Simulation summary

B4CoMg (space group Pbam, No. 55) | r²SCAN | crystallographic density Dx: 4.17 g cm⁻³ | energy above the convex hull of competing phases: -5 meV per atom | cohesive energy: 5.44 eV atom⁻¹ | total density of states (TDOS) at EF: 0.12 per eV per atom
AuSbTe3 (space group R3m, No. 160) | r2SCAN+D4 | volume per atom: 27.9 Å^3/atom
KCdCl3 (space group Pnma), gap: G0W0 | G0W0 from r2SCAN | minimum vertical gap from one-shot GW before the excitonic correction: 6.48 eV
FeSO4 (space group Pnma) | r2SCAN+U (remark: without LO-TO splitting) | maximum zone-center phonon frequency (no LO-TO splitting): 1208 cm-1